1. VMoPtNi (Pmmm): GGA-PBEsol intrinsic resistivity at 300 K 19 micro-ohm cm
2. NiPt5Fe2 (I4/mmm), -3.6% biaxial strain in the (001) plane: MACE-MPA-0 (machine-learned potential) (remark: without LO-TO splitting) highest-frequency Γ mode without LO–TO splitting 245 cm-1